At the a dielectric-dependent hybrid with spin–orbit coupling level, Sr0.5Pb0.5TiO3/PbHf0.25Ti0.75O3 on SrTiO3(001) shows a barrier height for holes going from the first layer to the second layer of 0.011 eV, a calculated band gap E_g of the first layer of 2.535 eV and a calculated band gap E_g of the second layer of 2.447 eV.